Relaxed structures from a DFT study of N on B's site at the perfect screw dislocation in BN (F-43m)

They can include metastable forms and reference structures, such as a clean host or a free molecule. Learned potentials proposed many of the starting structures, and made any amorphous part.

The defect in the perfect supercell (B287N289, charge -2), relaxed in r2SCAN:
576
Lattice="13.2641 -12.5055 0 13.2641 12.5055 0 0 0 10.2107" pbc="T T T"
N 13.254 -10.946 -0.001
N 10.309 -8.856 -0.001
N 7.365 -6.769 0
B 8.837 -6.25 -0.001
B 5.892 -4.163 0
N 5.892 -2.601 -0.001
N 23.571 -2.624 0.007
N 19.14 -2.519 0.014
B 2.942 -2.082 0.001
B 20.603 -1.987 0.03
N 2.943 -0.518 -0.001
N 20.625 -0.463 0.017
N 25.045 -0.528 0.002
B 17.679 0.005 0.001
B 22.103 0.007 0.006
B 26.517 -0.006 0
N 13.267 1.559 0
N 17.681 1.571 0
N 22.104 1.573 0.001
B 14.739 2.083 0
B 19.153 2.092 0.002
B 23.574 2.084 0.001
N 10.328 3.636 0.003
N 14.742 3.645 0.002
N 19.156 3.655 0.001
B 11.795 4.167 0.005
B 16.211 4.17 0.002
B 20.628 4.172 0.001
N 11.807 5.721 0.01
N 16.216 5.733 0.002
B 13.267 6.249 0.006
B 8.901 6.278 0.029
B 17.684 6.256 0.001
N 13.281 7.81 0.008
N 17.687 7.82 0.001
B 10.332 8.277 0.042
B 14.738 8.334 0.003
N 14.737 9.9 0.002
B 11.774 10.403 0.003
N 9.064 7.68 0.262
B 19.911 -6.229 1.249
B 16.944 -4.187 1.237
B 12.519 -10.423 1.276
N 12.517 -8.86 1.275
N 16.944 -8.854 1.271
B 9.574 -8.336 1.276
B 13.992 -8.338 1.273
N 9.572 -6.772 1.276
N 13.985 -6.778 1.273
N 18.423 -6.762 1.265
B 11.045 -6.253 1.274
B 15.464 -6.253 1.267
B 6.628 -6.248 1.277
N 6.629 -4.685 1.276
N 11.042 -4.69 1.274
N 15.438 -4.693 1.281
N 19.956 -4.683 1.274
B 8.101 -4.164 1.275
B 12.518 -4.172 1.273
B 21.478 -4.225 1.297
N 3.684 -2.602 1.277
N 8.101 -2.602 1.274
N 12.519 -2.608 1.273
N 16.933 -2.602 1.272
N 21.383 -2.59 1.276
B 5.154 -2.078 1.276
B 9.576 -2.081 1.274
B 13.998 -2.089 1.272
B 18.404 -2.079 1.276
B 22.842 -2.096 1.275
N 0.733 -0.52 1.277
N 5.155 -0.516 1.274
N 9.577 -0.521 1.274
N 13.998 -0.524 1.274
N 18.411 -0.503 1.283
N 22.843 -0.515 1.28
B 2.204 0.003 1.276
B 6.629 0.009 1.273
B 11.054 -0.001 1.274
B 15.473 -0.002 1.274
B 19.885 0.022 1.29
B 24.311 -0.005 1.278
N 2.205 1.565 1.274
N 6.63 1.568 1.272
N 11.058 1.555 1.276
N 15.474 1.563 1.276
N 19.888 1.582 1.284
N 24.312 1.564 1.277
B 3.681 2.094 1.272
B 8.106 2.094 1.272
B 12.53 2.081 1.277
B 16.946 2.087 1.277
B 21.365 2.089 1.279
N 8.11 3.647 1.273
N 12.537 3.638 1.28
N 16.949 3.651 1.278
N 21.365 3.653 1.277
B 5.16 4.189 1.266
B 9.599 4.153 1.294
B 14.005 4.166 1.279
B 18.419 4.173 1.278
N 9.619 5.665 1.321
N 14.013 5.727 1.282
N 18.422 5.737 1.277
B 11.075 6.239 1.3
B 15.478 6.253 1.28
N 11.142 7.803 1.33
N 15.484 7.816 1.28
B 12.556 8.324 1.302
B 16.948 8.34 1.278
N 12.534 9.897 1.283
B 13.995 10.419 1.279
N 14.731 -8.858 2.549
B 16.21 -8.331 2.545
N 16.205 -6.773 2.544
B 13.255 -6.255 2.548
B 17.692 -6.245 2.535
N 17.686 -4.691 2.534
B 14.726 -4.175 2.544
B 19.177 -4.172 2.519
N 14.727 -2.607 2.549
N 19.158 -2.602 2.543
B 11.787 -2.086 2.549
B 16.207 -2.091 2.543
B 20.642 -2.094 2.547
N 4.418 1.567 2.55
B 5.894 2.095 2.547
N 5.895 3.652 2.546
B 7.376 4.178 2.545
N 7.38 5.731 2.544
N 13.258 -10.942 2.553
B 14.732 -10.419 2.55
N 10.309 -8.857 2.553
B 11.783 -8.338 2.551
N 7.365 -6.769 2.553
N 11.779 -6.775 2.551
B 8.837 -6.25 2.552
N 8.836 -4.687 2.551
N 13.246 -4.692 2.551
B 5.892 -4.163 2.553
B 10.309 -4.168 2.55
N 5.892 -2.601 2.552
N 10.31 -2.605 2.55
N 23.59 -2.61 2.56
B 2.944 -2.081 2.554
B 7.365 -2.079 2.551
N 2.944 -0.518 2.553
N 7.366 -0.518 2.55
N 11.789 -0.526 2.55
N 16.205 -0.519 2.551
N 20.629 -0.513 2.556
N 25.052 -0.522 2.556
B 4.417 0.007 2.551
B 8.841 0.004 2.55
B 13.264 -0.004 2.55
B 17.68 0.004 2.553
B 22.103 -0.003 2.554
B 26.521 -0.002 2.554
N 8.844 1.561 2.551
N 13.267 1.557 2.553
N 17.68 1.571 2.555
N 22.102 1.567 2.554
B 10.324 2.076 2.557
B 14.739 2.082 2.553
B 19.154 2.093 2.557
B 23.574 2.082 2.553
N 10.334 3.619 2.565
N 14.744 3.644 2.555
N 19.155 3.656 2.555
B 11.802 4.157 2.562
B 16.213 4.17 2.555
B 20.628 4.172 2.554
N 11.818 5.713 2.57
N 16.218 5.733 2.555
B 8.872 6.237 2.564
B 13.279 6.246 2.564
B 17.685 6.257 2.554
N 8.881 7.806 2.615
N 13.3 7.81 2.572
N 17.688 7.82 2.554
B 10.35 8.318 2.574
B 14.75 8.334 2.563
N 14.742 9.901 2.557
B 11.789 10.412 2.556
B 12.52 -10.423 3.829
N 12.519 -8.859 3.827
N 16.944 -8.856 3.824
B 9.573 -8.337 3.829
B 13.995 -8.337 3.825
N 9.572 -6.772 3.828
N 13.991 -6.776 3.824
N 18.422 -6.774 3.819
B 11.045 -6.253 3.827
B 15.472 -6.253 3.819
B 6.628 -6.248 3.83
N 6.629 -4.685 3.829
N 11.042 -4.69 3.827
N 15.465 -4.692 3.819
N 19.901 -4.692 3.812
B 8.101 -4.165 3.828
B 12.517 -4.171 3.825
B 16.952 -4.174 3.808
B 21.392 -4.185 3.84
N 3.685 -2.602 3.831
N 8.101 -2.602 3.828
N 12.519 -2.608 3.825
N 16.942 -2.606 3.819
N 21.372 -2.607 3.831
B 5.155 -2.078 3.829
B 9.576 -2.082 3.827
B 13.996 -2.088 3.823
B 18.423 -2.09 3.818
B 22.844 -2.097 3.833
N 0.733 -0.521 3.831
N 5.155 -0.517 3.828
N 9.577 -0.523 3.827
N 13.997 -0.524 3.826
N 18.417 -0.517 3.825
N 22.841 -0.522 3.832
B 2.205 0.002 3.829
B 6.629 0.007 3.826
B 11.055 -0.004 3.828
B 15.472 -0.003 3.825
B 19.893 -0.002 3.829
B 24.311 -0.006 3.831
N 11.06 1.549 3.831
N 2.205 1.565 3.827
N 6.631 1.566 3.825
N 15.474 1.563 3.829
N 19.891 1.569 3.83
N 24.311 1.563 3.83
B 3.681 2.09 3.825
B 8.108 2.089 3.826
B 12.532 2.077 3.831
B 16.946 2.087 3.829
B 21.364 2.084 3.83
N 8.112 3.644 3.825
N 12.541 3.634 3.834
N 16.949 3.651 3.831
N 21.364 3.651 3.83
B 5.16 4.176 3.821
B 9.593 4.159 3.833
B 14.008 4.163 3.833
B 18.42 4.174 3.831
N 9.6 5.712 3.839
N 14.018 5.724 3.836
N 18.422 5.737 3.831
B 11.071 6.24 3.839
B 6.643 6.255 3.816
B 15.482 6.252 3.834
N 11.083 7.805 3.846
N 15.49 7.816 3.836
B 12.543 8.327 3.841
B 16.951 8.34 3.833
N 12.532 9.896 3.836
B 13.998 10.419 3.833
N 13.257 -10.944 5.105
B 14.731 -10.421 5.104
N 10.309 -8.858 5.105
N 14.73 -8.859 5.102
B 11.783 -8.339 5.104
B 16.208 -8.334 5.1
N 7.365 -6.77 5.106
N 11.78 -6.775 5.102
N 16.203 -6.776 5.097
B 8.837 -6.251 5.105
B 13.257 -6.255 5.1
B 17.686 -6.252 5.093
N 8.836 -4.687 5.104
N 13.251 -4.692 5.098
N 17.675 -4.691 5.087
B 5.893 -4.164 5.106
B 10.309 -4.168 5.103
B 14.729 -4.173 5.094
B 19.166 -4.177 5.083
N 5.893 -2.601 5.105
N 10.31 -2.606 5.103
N 14.728 -2.608 5.097
N 19.151 -2.605 5.093
N 23.58 -2.613 5.113
B 2.943 -2.082 5.107
B 7.365 -2.079 5.104
B 11.787 -2.086 5.103
B 16.205 -2.089 5.095
B 20.633 -2.097 5.105
N 2.943 -0.519 5.106
N 7.366 -0.518 5.104
N 11.789 -0.526 5.104
N 16.205 -0.521 5.099
N 20.626 -0.519 5.104
N 25.049 -0.524 5.109
B 4.417 0.006 5.104
B 8.841 0.004 5.103
B 13.264 -0.004 5.104
B 17.68 0 5.099
B 22.101 -0.007 5.107
B 26.52 -0.004 5.107
N 4.417 1.566 5.103
N 8.844 1.56 5.103
N 13.268 1.556 5.106
N 17.681 1.568 5.103
N 22.101 1.564 5.106
B 5.894 2.092 5.102
B 10.323 2.079 5.105
B 14.739 2.081 5.106
B 19.154 2.088 5.104
B 23.573 2.08 5.106
N 5.895 3.648 5.099
N 10.33 3.628 5.104
N 14.744 3.643 5.108
N 19.156 3.653 5.106
B 7.375 4.174 5.101
B 11.8 4.16 5.108
B 16.213 4.169 5.108
B 20.628 4.171 5.106
N 7.375 5.728 5.096
N 11.812 5.716 5.108
N 16.218 5.732 5.109
B 8.861 6.246 5.11
B 13.274 6.246 5.11
B 17.685 6.256 5.108
N 8.852 7.807 5.092
N 13.287 7.81 5.11
N 17.689 7.82 5.108
B 10.327 8.318 5.117
B 14.744 8.334 5.11
N 14.739 9.9 5.109
B 11.783 10.411 5.112
N 19.883 -4.692 6.35
B 12.518 -10.425 6.382
N 12.518 -8.861 6.38
N 16.942 -8.858 6.376
B 9.573 -8.338 6.381
B 13.993 -8.339 6.378
N 9.572 -6.773 6.38
N 13.989 -6.777 6.376
N 18.415 -6.776 6.369
B 11.046 -6.254 6.379
B 15.466 -6.255 6.374
B 6.628 -6.249 6.382
N 6.63 -4.685 6.382
N 11.043 -4.69 6.378
N 15.451 -4.693 6.366
B 8.101 -4.165 6.381
B 12.518 -4.172 6.377
B 16.924 -4.175 6.363
B 21.405 -4.204 6.414
N 3.683 -2.602 6.383
N 8.101 -2.602 6.38
N 12.52 -2.608 6.378
N 16.93 -2.605 6.367
N 21.359 -2.606 6.385
B 5.154 -2.079 6.382
B 9.576 -2.081 6.38
B 13.998 -2.089 6.377
B 18.404 -2.082 6.364
B 22.829 -2.103 6.393
N 0.73 -0.523 6.384
N 5.155 -0.517 6.381
N 9.578 -0.521 6.38
N 13.998 -0.525 6.379
N 18.41 -0.513 6.372
N 22.835 -0.524 6.385
B 2.203 0.001 6.382
B 6.629 0.008 6.38
B 11.054 -0.001 6.381
B 15.473 -0.004 6.379
B 19.886 0.005 6.375
B 24.306 -0.01 6.385
N 2.204 1.563 6.38
N 6.63 1.566 6.379
N 11.057 1.556 6.382
N 15.475 1.562 6.381
N 19.888 1.572 6.379
N 24.309 1.561 6.383
B 3.68 2.089 6.379
B 8.108 2.091 6.379
B 12.53 2.081 6.383
B 16.946 2.085 6.38
B 21.364 2.083 6.382
N 8.111 3.643 6.375
N 12.537 3.638 6.384
N 16.949 3.65 6.383
N 21.364 3.65 6.382
B 5.158 4.176 6.376
B 9.592 4.166 6.377
B 14.005 4.165 6.385
B 18.42 4.172 6.382
N 9.604 5.697 6.367
N 14.012 5.726 6.386
N 18.422 5.736 6.383
B 11.062 6.244 6.381
B 6.637 6.259 6.372
B 15.477 6.252 6.386
N 11.092 7.802 6.372
N 15.482 7.816 6.386
B 12.531 8.323 6.383
B 16.948 8.34 6.385
N 12.525 9.894 6.387
B 13.992 10.417 6.386
N 8.917 7.758 7.539
N 16.196 -6.778 7.649
B 17.676 -6.248 7.646
N 13.245 -4.693 7.65
N 17.634 -4.692 7.623
B 19.088 -4.163 7.583
N 19.119 -2.592 7.631
B 20.586 -2.073 7.63
N 20.612 -0.505 7.649
B 7.378 4.184 7.65
N 7.377 5.731 7.64
N 13.254 -10.946 7.658
B 14.729 -10.422 7.657
N 10.308 -8.859 7.658
N 14.727 -8.861 7.654
B 11.781 -8.34 7.656
B 16.205 -8.334 7.654
N 7.365 -6.77 7.658
N 11.778 -6.776 7.655
B 8.837 -6.251 7.657
B 13.253 -6.256 7.654
N 8.836 -4.687 7.657
B 5.892 -4.164 7.659
B 10.31 -4.168 7.655
B 14.723 -4.175 7.652
N 5.892 -2.601 7.658
N 10.311 -2.605 7.656
N 14.727 -2.608 7.652
N 23.562 -2.623 7.665
B 2.941 -2.082 7.66
B 7.365 -2.078 7.657
B 11.787 -2.086 7.655
B 16.206 -2.092 7.655
N 2.942 -0.519 7.658
N 7.366 -0.517 7.656
N 11.789 -0.525 7.656
N 16.206 -0.521 7.654
N 25.042 -0.53 7.662
B 4.416 0.006 7.657
B 8.841 0.006 7.657
B 13.264 -0.003 7.657
B 17.679 0.003 7.654
B 22.093 -0.011 7.659
B 26.515 -0.007 7.66
N 4.417 1.567 7.655
N 8.844 1.564 7.656
N 13.267 1.558 7.658
N 17.681 1.57 7.656
N 22.098 1.563 7.66
B 5.894 2.096 7.655
B 10.32 2.087 7.658
B 14.739 2.082 7.658
B 19.154 2.09 7.656
B 23.571 2.078 7.659
N 10.326 3.639 7.658
N 14.743 3.645 7.66
N 5.894 3.652 7.652
N 19.156 3.654 7.658
B 11.795 4.167 7.66
B 16.212 4.169 7.66
B 20.628 4.171 7.658
N 11.805 5.721 7.66
N 16.216 5.732 7.661
B 13.265 6.248 7.662
B 8.863 6.298 7.656
B 17.684 6.256 7.66
N 13.275 7.809 7.662
N 17.687 7.819 7.66
B 10.274 8.292 7.662
B 14.735 8.334 7.662
N 14.736 9.899 7.661
B 11.77 10.402 7.666
N 19.739 -4.686 8.797
B 12.515 -10.429 8.934
N 12.515 -8.863 8.932
N 16.942 -8.855 8.929
B 9.573 -8.337 8.934
B 13.99 -8.34 8.932
N 9.572 -6.772 8.933
N 13.983 -6.78 8.929
N 18.417 -6.76 8.918
B 11.045 -6.254 8.932
B 15.462 -6.255 8.931
B 6.628 -6.249 8.934
N 6.629 -4.685 8.934
N 11.043 -4.69 8.931
N 15.436 -4.694 8.918
B 8.101 -4.164 8.933
B 12.518 -4.172 8.93
N 3.683 -2.602 8.935
N 8.102 -2.602 8.933
N 12.52 -2.608 8.931
N 16.934 -2.604 8.931
N 21.228 -2.538 8.933
B 22.817 -2.152 8.94
B 5.154 -2.078 8.934
B 9.576 -2.081 8.932
B 13.998 -2.089 8.931
B 18.403 -2.077 8.933
N 0.729 -0.524 8.935
N 5.155 -0.516 8.933
N 9.578 -0.52 8.932
N 13.998 -0.524 8.932
N 18.411 -0.505 8.929
N 22.816 -0.544 8.939
B 2.202 0.001 8.934
B 6.629 0.01 8.932
B 11.054 0.001 8.933
B 15.473 -0.002 8.933
B 19.884 0.017 8.933
B 24.299 -0.02 8.937
N 2.203 1.563 8.932
N 6.631 1.57 8.931
N 11.057 1.558 8.934
N 15.475 1.563 8.934
N 19.888 1.577 8.933
N 24.305 1.555 8.935
B 3.68 2.092 8.931
B 8.108 2.098 8.932
B 12.53 2.083 8.935
B 16.946 2.087 8.934
B 21.365 2.087 8.935
N 12.535 3.641 8.937
N 8.111 3.654 8.93
N 16.949 3.651 8.935
N 21.364 3.652 8.934
B 5.158 4.189 8.928
B 9.589 4.185 8.935
B 14.003 4.167 8.937
B 18.419 4.173 8.935
N 9.602 5.726 8.938
N 14.01 5.727 8.938
N 18.422 5.736 8.935
B 6.652 6.272 8.896
B 11.055 6.251 8.941
B 15.475 6.253 8.937
N 11.071 7.796 8.943
N 15.481 7.816 8.937
B 12.517 8.321 8.94
B 16.946 8.34 8.936
N 12.522 9.892 8.939
B 13.989 10.415 8.937
B 16.937 -4.187 8.957
N 20.83 -3.887 9.315
B 14.729 -10.422 10.209
N 14.724 -8.864 10.207
B 11.782 -8.339 10.209
B 16.202 -8.332 10.205
N 11.778 -6.776 10.208
N 16.186 -6.79 10.203
B 13.253 -6.256 10.207
B 17.672 -6.207 10.201
N 8.836 -4.687 10.209
N 13.245 -4.693 10.206
N 17.569 -4.715 10.207
B 10.31 -4.168 10.208
B 14.725 -4.177 10.206
B 19.582 -3.984 10.151
N 10.311 -2.605 10.208
N 14.727 -2.608 10.206
B 7.365 -2.078 10.209
B 11.787 -2.086 10.208
B 16.209 -2.09 10.208
N 7.366 -0.517 10.208
N 11.789 -0.525 10.208
N 16.206 -0.518 10.208
B 4.417 0.008 10.209
B 8.841 0.007 10.208
B 13.264 -0.003 10.209
N 4.418 1.569 10.207
N 8.844 1.565 10.208
B 5.895 2.1 10.206
B 10.321 2.087 10.21
N 5.896 3.659 10.203
B 7.378 4.197 10.201
N 7.381 5.759 10.194
